Simulation summary

| crystal | method | band offset VBM(film) − VBM(substrate) [eV] | band offset CBM(film) − CBM(substrate) [eV] |
|---|---|---|---|
| NaF(100) [Fm-3m]/Ca3BiN(100) [Pm-3m] heterostructure | r2SCAN+rVV10 with HSE06 band edges | -7.15 | 0.976 |
| Zr2N2S(0001) [P63/mmc]/TiO2(101) [I41/amd] heterostructure | r2SCAN+rVV10 with HSE06 band edges | 2.26 | 0.100 |